Simulation summary

Compound; Case; Theory; Remark; Result
reaction Co(EtCp)2* → Co(cyclo[C(CHCH3)CHCHCHCH])(EtCp)* + H* on Si-terminated CoSi2(111) precovered with 16.1 Si per nm²; slab cell with a surface area of 1.49 nm²; optB88-vdW//rev-vdW-DF2; the same calculation in rev-vdW-DF2 missed its lab check on clean surfaces' barriers; "intrinsic activation energy of the surface step, from the adsorbed reactant 1.24 eV; transition-state energy relative to the gas-phase reactant -0.61 eV"
reaction Ti(CH3)Cl3* → TiCl3* + CH3* on Al-terminated γ-TiAl(110) precovered with 8.8 H per nm²; slab cell with a surface area of 1.37 nm²; RPBE//rev-vdW-DF2; -; "intrinsic activation energy of the surface step, from the adsorbed reactant 0.75 eV; transition-state energy relative to the gas-phase reactant -0.61 eV; ETS(covered) − ETS(clean), both relative to the gas phase -0.13 eV"
Ta(NH3)I5*-to-Ta(NH2)(HI)I4* step on an ε-TaN(10-11) slab terminated by N atoms; -; r2SCAN+rVV10//rev-vdW-DF2; "the same calculation in rev-vdW-DF2 missed its lab check; the path may rise further; only an estimate, as no saddle converged; further bonds break past the saddle; the top lies below the separated reactants or products"; intrinsic activation energy of the surface step, from the adsorbed reactant 0.81 eV
the reaction CHC* → CH* + C* on Al/Cu-terminated θ-CuAl2(101); -; optB88-vdW//rev-vdW-DF2; "the same calculation in rev-vdW-DF2 missed its lab check; the saddle has no imaginary mode on a rigid slab; the surface itself rearranges"; intrinsic activation energy of the surface step, from the adsorbed reactant 1.15 eV
conversion of adsorbed HCOOH to adsorbed HCOO plus adsorbed hydrogen on Ru(0001) covered beforehand by 1.3 COD per nm²; 1.59 nm² cell, cod: 1,5-cyclooctadiene; rev-vdW-DF2; this method missed its lab check on clean surfaces' barriers; "intrinsic activation energy of the surface step, from the adsorbed reactant 0.15 eV; activation energy of the reverse reaction from the separately adsorbed products 1.36 eV"
CHC(CF3)O* dissociation to CC(CF3)O* + H* at the (100) surface of iridium; -; optB88-vdW//rev-vdW-DF2; the same calculation in rev-vdW-DF2 missed its lab check; intrinsic activation energy of the surface step, from the adsorbed reactant 1.02 eV
CH3* → CH2* + H* on CoAl(110), Al/Co termination, 7.7 CH3 per nm² precoverage; slab cell with a surface area of 0.91 nm²; rev-vdW-DF2; "this method missed its lab check on clean surfaces' barriers; the program warned about an electronic state"; intrinsic activation energy of the surface step, from the adsorbed reactant 0.50 eV
the reaction SiCl4* → SiCl3* + Cl* on Ni/Si-terminated NiSi(111) precovered with 1.9 dmap per nm²; 1.54 nm² cell, dmap: 1-dimethylamino-2-propoxide; rev-vdW-DF2; "this method missed its lab check on clean surfaces' barriers; the layer has a lower arrangement that the search missed; DFT didn't follow the whole path"; "intrinsic activation energy of the surface step, from the adsorbed reactant 0.38 eV; transition-state energy relative to the gas-phase reactant -0.07 eV"